DFT results

Within DFT-LDA, W2AlC [P63/mmc] is found to have a DOS within ~0.2 eV of EF of 0.638 states/eV per atom.
Within HSE12, Ba5In [P4/mmm] is found to have a DOS within ~0.2 eV of EF of 1.037 states/eV per atom, a polycrystalline shear modulus in the Voigt-Reuss-Hill approximation of 7.52 GPa, an isotropic Young's modulus in the Voigt–Reuss–Hill (VRH) scheme of 18.20 GPa, an elastic stiffness coefficient c11 of 25.44 GPa, an elastic stiffness coefficient c12 of 1.01 GPa and an elastic stiffness coefficient c13 of 6.89 GPa.
Sc3Sb2Se [Immm] (-1.2% uniaxial strain parallel to [100]) was studied in HSE06 hybrid DFT, where its DOS within ~0.2 eV of EF equals 0.289 states/eV per atom, its E_strained − E_unstrained equals 1.101 meV atom⁻¹ and its σ (uniaxial, tension positive) equals -1.236 GPa.
Within DFT (PBEsol), AlHfIr2 [Fm-3m] is found to have a DOS within ~0.2 eV of EF of 0.893 states/eV per atom, an average electron speed at the Fermi level of 3.083 10⁵ m/s, a directionally averaged bare plasma frequency of 4.749 eV and an orientation-averaged ρλ product of 8.149 10⁻¹⁶ Ω m².
Within r²SCAN+D3(BJ), B2 rhodium aluminide (+1% uniaxial strain parallel to [110]) is found to have a DOS within ~0.2 eV of EF of 0.258 states/eV per atom, an average electron speed at the Fermi level of 5.916 10⁵ m/s, an E_strained − E_unstrained of 1.251 meV atom⁻¹ and a σ (uniaxial, tension positive) of 3.101 GPa.
Within LDA (VWN), Pt3Au2 [P-3m1] (biaxially strained by +1% in the (11-20) plane) is found to have a DOS within ~0.2 eV of EF of 0.974 states/eV per atom.
Au2P2Se3O [Cm] was studied in rVV10, where its DOS within ~0.2 eV of EF equals 0.292 states/eV per atom, its polycrystalline shear modulus in the Voigt-Reuss-Hill approximation equals 12.26 GPa, its isotropic Young's modulus in the Voigt–Reuss–Hill (VRH) scheme equals 32.90 GPa, its polycrystalline Poisson's ratio ν (Hill average) equals 0.341, its longitudinal wave velocity of the polycrystalline aggregate equals 2.812 km s⁻¹ and its S-wave velocity of the polycrystalline material equals 1.380 km s⁻¹.
Within DFT (PBEsol), Ba2SrAu [Amm2] is found to have a DOS within ~0.2 eV of EF of 0.993 states/eV per atom, an average electron speed at the Fermi level of 2.481 10⁵ m/s, a polycrystalline shear modulus in the Voigt-Reuss-Hill approximation of 8.89 GPa, an isotropic Young's modulus in the Voigt–Reuss–Hill (VRH) scheme of 22.63 GPa, a directionally averaged bare plasma frequency of 2.301 eV and an orientation-averaged ρλ product of 32.37 10⁻¹⁶ Ω m².
SnGe4C [I-4m2] (at 2 GPa) was studied in r2SCAN meta-GGA, where its DOS within ~0.2 eV of EF equals 0.162 states/eV per atom.
Within r2SCAN meta-GGA, Ca6PtAg [Amm2] (+1.5% uniaxial strain parallel to [010]) is found to have a DOS within ~0.2 eV of EF of 0.696 states/eV per atom, an E_strained − E_unstrained of 0.529 meV atom⁻¹ and a σ (uniaxial, tension positive) of 0.409 GPa.
Ta2Ti3Mn [R-3m] was studied in DFT (PBEsol), where its DOS within ~0.2 eV of EF equals 0.843 states/eV per atom, its polycrystalline shear modulus in the Voigt-Reuss-Hill approximation equals 69.84 GPa, its isotropic Young's modulus in the Voigt–Reuss–Hill (VRH) scheme equals 184.6 GPa, its elastic stiffness coefficient c11 equals 259.4 GPa, its elastic stiffness coefficient c12 equals 103.4 GPa and its elastic stiffness coefficient c13 equals 135.8 GPa.
PdAuO2 [R-3m] (at the lattice parameters of PdGaO2) was studied in r2SCAN meta-GGA, where its DOS within ~0.2 eV of EF equals 0.760 states/eV per atom, its average electron speed at the Fermi level equals 3.559 10⁵ m/s, its directionally averaged bare plasma frequency equals 5.728 eV, its ωp (basal plane) equals 5.202 eV, its free-carrier plasma energy in the c direction equals 6.657 eV and its orientation-averaged ρλ product equals 7.499 10⁻¹⁶ Ω m².
La3CoSn [Pm-3m] (biaxially strained by +1.6% in the (111) plane) was studied in DFT-LDA, where its DOS within ~0.2 eV of EF equals 0.772 states/eV per atom, its E_strained − E_unstrained equals 4.829 meV atom⁻¹ and its average in-plane stress (tensile positive) equals 1.696 GPa.
Within HSE06 hybrid DFT, HfTiMnPt [P4mm] is found to have a DOS within ~0.2 eV of EF of 0.379 states/eV per atom and an average electron speed at the Fermi level of 5.229 10⁵ m/s.
HfGa2Al3 [P-4m2] was studied in r²SCAN+SOC, where its DOS within ~0.2 eV of EF equals 0.338 states/eV per atom.
Within AM05, Zr3VN4 [Pmm2] is found to have a DOS within ~0.2 eV of EF of 0.479 states/eV per atom.